Simulation summary

Task: estimate the transition-state theory on rev-vdW-DF2//r²SCAN+rVV10 result for the reaction MoO2Cl2 → MoO2Cl* + Cl* at a full inhibitor layer of diethyl sulfide (bound by Et2S → C2H5S* + C2H5*; 2.2 per nm²), less one molecule per cell, on clean TiN(100) surface (supercell area 1.78 nm², p_gas = 10 Pa) (remark: not checked against measurements; from a constrained structure, not a true saddle; the product can fall back, so it assumes a further step that takes 1 s; with estimated vibrations).
Answer: log₁₀ of the net reaction rate per surface site (s⁻¹) at 250 °C, side reactions ignored -4.7, log₁₀ of the net reaction rate per surface site (s⁻¹) at 400 °C, side reactions ignored -3.5 and log₁₀ of the net reaction rate per surface site (s⁻¹) at 550 °C, side reactions ignored -2.6

Q: What does transition-state theory on optB88-vdW//r²SCAN+rVV10 give for the reaction [C2H5O]* + Hf(NMe2)4 → NMe2* + [C2H5O]Hf(NMe2)3 (Hf(NMe2)4 = tetrakis(dimethylamido)hafnium) at a full inhibitor layer of ethanol (bound by EtOH → C2H5O* + ½ H2; 5.4 per nm²), less one molecule per cell, on bare Co(0001) (1.47 nm² cell, gas at 10 Pa) (remark: not checked against measurements; an unconfirmed saddle; the reference layer relaxed to a lower form; with estimated vibrations)?
A: The log₁₀ of the net reaction rate per surface site (s⁻¹) at 150 °C, side reactions ignored is -16.4, the log₁₀ of the net reaction rate per surface site (s⁻¹) at 250 °C, side reactions ignored is -14.3 and the log₁₀ of the net reaction rate per surface site (s⁻¹) at 350 °C, side reactions ignored is -12.9.

Task: estimate the transition-state theory on r²SCAN+rVV10 result for the reaction HexSH → C6H13S* + H* (by S-H scission; HexSH = hexanethiol) on bare Mo(110) slab (supercell area 1.12 nm², p_gas = 10 Pa) (remark: this method missed its lab check on sticking probabilities; an upper limit; no saddle was found).
Answer: log₁₀ of the net reaction rate per surface site (s⁻¹) at 150 °C, side reactions ignored 4.4, log₁₀ of the net reaction rate per surface site (s⁻¹) at 250 °C, side reactions ignored 4.3, log₁₀ of the net reaction rate per surface site (s⁻¹) at 350 °C, side reactions ignored 4.3 and log₁₀ of the net reaction rate per surface site (s⁻¹) at 450 °C, side reactions ignored 4.3

Task: estimate the transition-state theory on optB88-vdW//r²SCAN+rVV10 result for the reaction C-H* + RuO4 → C-(RuO4·H)* at a full inhibitor layer of butanoic acid (bound by nPrCOOH + OH* → C4H7O2* + H2O; 0.7 per nm²) on methylated amorphous SiO2 (a model of SiOCH), with 2.8 Si-CH3 and 1.4 OH per nm² (1.45 nm² cell, gas at 10 Pa) (remark: not checked against measurements; one patch of a glass that a learned potential made; the slab may have a lower form; with estimated vibrations).
Answer: log₁₀ of the net reaction rate per surface site (s⁻¹) at 150 °C, side reactions ignored -8.4, log₁₀ of the net reaction rate per surface site (s⁻¹) at 250 °C, side reactions ignored -7.0 and log₁₀ of the net reaction rate per surface site (s⁻¹) at 350 °C, side reactions ignored -7.7

Task: estimate the transition-state theory on r²SCAN+rVV10 result for the reaction O-H* + HfCl4 → O-HfCl3* + HCl at a full inhibitor layer of pyridine (bound by pyridine + H* → C5H6N*; 1.4 per nm²), less one molecule per cell, on OH-terminated amorphous TiO2 (4.1 OH nm⁻²) (supercell area 1.46 nm², p_gas = 10 Pa) (remark: not checked against measurements; one patch of a glass that a learned potential made; with estimated vibrations).
Answer: log₁₀ of the net reaction rate per surface site (s⁻¹) at 150 °C, side reactions ignored -2.4, log₁₀ of the net reaction rate per surface site (s⁻¹) at 250 °C, side reactions ignored 0.6 and log₁₀ of the net reaction rate per surface site (s⁻¹) at 350 °C, side reactions ignored 2.6

Q: What does transition-state theory on ωB97M-V//r²SCAN+rVV10 give for the reaction [C2H3O2]* + Hf(MeCp)2Me2 → Me* + [C2H3O2]Hf(MeCp)2Me* (Hf(MeCp)2Me2 = dimethylbis(methylcyclopentadienyl)hafnium) at a full inhibitor layer of acetic acid (bound by AcOH + OH* → C2H3O2* + H2O; 6.7 per nm²), less one molecule per cell, on OH-terminated amorphous HfO2 (6.7 OH nm⁻²) (supercell area 1.19 nm², p_gas = 10 Pa) (remark: not checked against measurements; one patch of a glass that a learned potential made; the product can fall back, so it assumes a further step that takes 1 s; with estimated vibrations)?
A: The log₁₀ of the net reaction rate per surface site (s⁻¹) at 150 °C, side reactions ignored is -19.2, the log₁₀ of the net reaction rate per surface site (s⁻¹) at 250 °C, side reactions ignored is -18.5 and the log₁₀ of the net reaction rate per surface site (s⁻¹) at 350 °C, side reactions ignored is -17.9.

Q: What does transition-state theory on HSE06-D3(BJ)//r²SCAN+rVV10 give for the reaction O-H* + MoO2Cl2 → O-MoO2Cl* + HCl at a full inhibitor layer of acetic acid (bound by AcOH + OH* → C2H3O2* + H2O; 5.4 per nm²), less one molecule per cell, on OH-terminated amorphous Al2O3 (7.2 OH nm⁻²) (supercell area 1.11 nm², p_gas = 10 Pa) (remark: not checked against measurements; one patch of a glass that a learned potential made; the reference layer relaxed to a lower form; the slab has a lower form; with estimated vibrations)?
A: The log₁₀ of the net reaction rate per surface site (s⁻¹) at 250 °C, side reactions ignored is -1.6, the log₁₀ of the net reaction rate per surface site (s⁻¹) at 400 °C, side reactions ignored is -1.4 and the log₁₀ of the net reaction rate per surface site (s⁻¹) at 550 °C, side reactions ignored is -1.3.

Q: What does transition-state theory on r²SCAN+rVV10 give for the reaction Hf(NMe2)4 → Hf(NMe2)3* + NMe2* (Hf(NMe2)4 = tetrakis(dimethylamido)hafnium) at a full inhibitor layer of 3-hexyne (bound by hexyne → C6H9* + ½ H2; 2.7 per nm²) on bare Cu(111) (1.48 nm² cell, gas at 10 Pa) (remark: not checked against measurements; an unconfirmed saddle; the product can fall back, so it assumes a further step that takes 1 s; with estimated vibrations)?
A: The log₁₀ of the net reaction rate per surface site (s⁻¹) at 150 °C, side reactions ignored is -31.4, the log₁₀ of the net reaction rate per surface site (s⁻¹) at 250 °C, side reactions ignored is -28.9 and the log₁₀ of the net reaction rate per surface site (s⁻¹) at 350 °C, side reactions ignored is -27.2.

Q: What does transition-state theory on r²SCAN+rVV10 give for the reaction Ru(tmm)(CO)3 → Ru(tmm)(CO)2* + CO (Ru(tmm)(CO)3 = tricarbonyl(trimethylenemethane)ruthenium) at a full inhibitor layer of (dimethylamino)trimethylsilane (bound by SiMe3(NMe2) + H* → SiC3H9* + C2H7N; 2.8 per nm²), less one molecule per cell, on Cu2O(100) with 5.6 bridging OH per nm² (a model of copper's native oxide) (1.43 nm² cell, gas at 10 Pa) (remark: not checked against measurements; with estimated vibrations)?
A: The log₁₀ of the net reaction rate per surface site (s⁻¹) at 150 °C, side reactions ignored is -13.6, the log₁₀ of the net reaction rate per surface site (s⁻¹) at 250 °C, side reactions ignored is -11.4 and the log₁₀ of the net reaction rate per surface site (s⁻¹) at 350 °C, side reactions ignored is -9.8.

Q: What does transition-state theory on r²SCAN+rVV10 give for the reaction HfCp2Cl2 → C10H9Cl2Hf* + H* (by C-H scission; HfCp2Cl2 = dichlorobis(cyclopentadienyl)hafnium) at a full inhibitor layer of acetic acid (bound by AcOH → C2H3O2* + ½ H2; 7.4 per nm²), less one molecule per cell, on bare W(110) slab (supercell area 1.48 nm², p_gas = 10 Pa) (remark: not checked against measurements; from a constrained structure, not a true saddle; the final products' energy is unknown; with estimated vibrations)?
A: The log₁₀ of the net reaction rate per surface site (s⁻¹) at 150 °C, side reactions ignored is -45.8, the log₁₀ of the net reaction rate per surface site (s⁻¹) at 250 °C, side reactions ignored is -37.4 and the log₁₀ of the net reaction rate per surface site (s⁻¹) at 350 °C, side reactions ignored is -31.7.

Task: estimate the transition-state theory on rev-vdW-DF2//r²SCAN+rVV10 result for the reaction HfCp(OMe)3 → Hf(C5H5)(OMe)2* + OMe* (HfCp(OMe)3 = (cyclopentadienyl)trimethoxohafnium) on bare Ru(0001) slab (supercell area 1.01 nm², p_gas = 10 Pa) (remark: this method missed its lab check on sticking probabilities; the product can fall back, so it assumes a further step that takes 1 s; with estimated vibrations).
Answer: log₁₀ of the net reaction rate per surface site (s⁻¹) at 150 °C, side reactions ignored -0.4, log₁₀ of the net reaction rate per surface site (s⁻¹) at 250 °C, side reactions ignored -0.5, log₁₀ of the net reaction rate per surface site (s⁻¹) at 350 °C, side reactions ignored -0.8 and log₁₀ of the net reaction rate per surface site (s⁻¹) at 450 °C, side reactions ignored -3.2

Q: What does transition-state theory on r²SCAN+rVV10 give for the reaction N-H* + Ru(tmm)(CO)3 → N-Ru(CO)3(tmm·H)* (Ru(tmm)(CO)3 = tricarbonyl(trimethylenemethane)ruthenium) at a full inhibitor layer of methanesulfonic acid (bound by MeSO3H + NH2* → CH3SO3* + NH3; 3.4 per nm²) on amorphous Si3N4 with surface densities of 4.3 NH2 and 4.3 NH per nm² (supercell area 1.16 nm², p_gas = 10 Pa) (remark: not checked against measurements; a higher saddle may lie on the way; from a constrained structure, not a true saddle; its edge-sharing tetrahedra may be unusually reactive; one patch of a glass that a learned potential made; the product can fall back, so it assumes a further step that takes 1 s; the slab has a lower form; the true top may be higher; with estimated vibrations)?
A: The log₁₀ of the net reaction rate per surface site (s⁻¹) at 150 °C, side reactions ignored is -26.8, the log₁₀ of the net reaction rate per surface site (s⁻¹) at 250 °C, side reactions ignored is -21.8 and the log₁₀ of the net reaction rate per surface site (s⁻¹) at 350 °C, side reactions ignored is -19.9.

Task: estimate the transition-state theory on ωB97M-V//r²SCAN+rVV10 result for the reaction Zr(NMe2)4 → Zr(NMe2)3* + NMe2* (Zr(NMe2)4 = tetrakis(dimethylamido)zirconium) at a full inhibitor layer of (dimethylamino)trimethylsilane (bound by SiMe3(NMe2) + H* → SiC3H9* + C2H7N; 3.0 per nm²), less one molecule per cell, on hydroxylated m-ZrO2(-111) with 4.5 bridging OH/nm² (supercell area 1.33 nm², p_gas = 10 Pa) (remark: not checked against measurements; from a constrained structure, not a true saddle; other bonds change too; the product can fall back, so it assumes a further step that takes 1 s; with estimated vibrations).
Answer: log₁₀ of the net reaction rate per surface site (s⁻¹) at 150 °C, side reactions ignored -4.0, log₁₀ of the net reaction rate per surface site (s⁻¹) at 250 °C, side reactions ignored -4.8 and log₁₀ of the net reaction rate per surface site (s⁻¹) at 350 °C, side reactions ignored -6.5

Q: What does transition-state theory on r²SCAN+rVV10 give for the reaction Si-H* + Hacac → Si-acac* + H2 (Hacac = acetylacetone (enol)) on Si(100)-(2×1), with one H on each dimer atom (1.18 nm² cell, gas at 10 Pa) (remark: this method missed its lab check on sticking probabilities; a higher saddle may lie on the way)?
A: The log₁₀ of the net reaction rate per surface site (s⁻¹) at 150 °C, side reactions ignored is -11.0, the log₁₀ of the net reaction rate per surface site (s⁻¹) at 250 °C, side reactions ignored is -9.0, the log₁₀ of the net reaction rate per surface site (s⁻¹) at 350 °C, side reactions ignored is -7.6 and the log₁₀ of the net reaction rate per surface site (s⁻¹) at 450 °C, side reactions ignored is -6.6.

Task: estimate the transition-state theory on optB88-vdW//r²SCAN+rVV10 result for the reaction BuPO3H2 → C4H10O3P* + H* (by C-H scission; BuPO3H2 = butylphosphonic acid) on bare Pt(111) slab (supercell area 1.07 nm², p_gas = 10 Pa) (remark: r2SCAN+rVV10 missed its lab check on sticking probabilities; assumes that the H is carried off; its electronic state is in doubt; with estimated vibrations).
Answer: log₁₀ of the net reaction rate per surface site (s⁻¹) at 150 °C, side reactions ignored 0.7, log₁₀ of the net reaction rate per surface site (s⁻¹) at 250 °C, side reactions ignored 1.5, log₁₀ of the net reaction rate per surface site (s⁻¹) at 350 °C, side reactions ignored 0.8 and log₁₀ of the net reaction rate per surface site (s⁻¹) at 450 °C, side reactions ignored 0.4

Task: estimate the transition-state theory on HSE06-D3(BJ)//r²SCAN+rVV10 result for the reaction aniline → NHPh* + H* (by N-H scission, opening one of the surface's Si-Ge bonds) on Si0.5Ge0.5(100)-(2×1):H (1 H per dimer atom) (supercell area 1.22 nm², p_gas = 10 Pa) (remark: r2SCAN+rVV10 missed its lab check on sticking probabilities; one random arrangement of the alloy; the product can fall back, so it assumes a further step that takes 1 s).
Answer: log₁₀ of the net reaction rate per surface site (s⁻¹) at 150 °C, side reactions ignored -7.0, log₁₀ of the net reaction rate per surface site (s⁻¹) at 250 °C, side reactions ignored -8.1, log₁₀ of the net reaction rate per surface site (s⁻¹) at 350 °C, side reactions ignored -8.9 and log₁₀ of the net reaction rate per surface site (s⁻¹) at 450 °C, side reactions ignored -9.5